Calculated properties

1. AlCl3 adsorbed on α-cristobalite SiO2(101) with 4.9 Si-H per nm², coverage 0.61 per nm², intact: HSE06-D3//r²SCAN+rVV10 (remark: not checked against measurements; counts from the monomer, though the vapour can be largely dimers) adsorption energy E$_{ads}$ (negative = exothermic) -1.07 eV
2. bare Ru(0001), reaction Ru(cymene)(chd) → C16H21Ru* + H* (by C-H scission; Ru(cymene)(chd) = (1,3-cyclohexadiene)(p-cymene)ruthenium), 1.01 nm² cell: rev-vdW-DF2//r²SCAN+rVV10 (remark: not checked against measurements) energy of the adsorbed products relative to the separated reactants -2.90 eV
3. m-HfO$_2$ (001) slab in vacuum (P21/c, 6 cation layers), with 1 HF taken up on each face per 26 Å² cell: HSE06 on r²SCAN+rVV10 geometries (remark: not checked against measurements; sensitive to the arrangement of H; the k-mesh can miss a band edge) average ionization potential of the two surfaces 8.69 eV, χ (mean of both faces) 2.86 eV, computed electronic band gap (counting any surface states) 5.83 eV
4. InGaZnO$_4$ in the amorphous phase, O atom (neighbours Zn at 1.95 Å (which has 6 O), Ga at 1.95 Å (6 O), Zn at 2.00 Å (5 O), In at 2.17 Å (7 O)), defect-free, quenched sample 7, 1 eV broadening, energy scale calibrated to ZnO's measured peak: r²SCAN with a full core hole (remark: such values missed their lab check; a learned potential made the glass) O K-edge absorption onset at a cross section of 0.25 Mb 532.24 eV, absorption-weighted mean photon energy ⟨E⟩ at the O K edge from 528 to 548 eV 539.12 eV, 1st peak energy in O K-XANES (of 3 peaks) 534.2 eV, O K-edge absorption peak energy (2nd of 3 peaks) 539.4 eV, energy of the 3rd of 3 absorption maxima at the oxygen K edge 546.2 eV
5. freestanding (001)-oriented antipolar Pbca ZrO$_2$ thin film with a thickness of 6 cation layers, indexed on a 10.1 × 5.3 × 5.1 Å cell, at +3% biaxial strain, bare: r²SCAN+rVV10 (remark: not checked against measurements; the k-mesh can miss a band edge) χ (bulk CBM, two-surface average) 4.00 eV
6. N2O adsorbed on Si(100)-(2×1), with one H on each dimer atom, coverage 0.85 per nm², reacted: split into N2 (unbound) and O (on Si), 1 N-O bond opened: ωB97M-V//r²SCAN+rVV10 (remark: not checked against measurements; other products may be lower) E$_{ads}$ for reactive adsorption from the gas phase (negative if exothermic) -5.20 eV